DFT results

At the LDA+SOC level, zinc telluride (-1.2% [110] uniaxial strain) shows a computed band gap of 0.8 eV. As measured, unstrained ZnTe (cubic, F-43m) has a band gap of 2.28 eV (300 K, direct).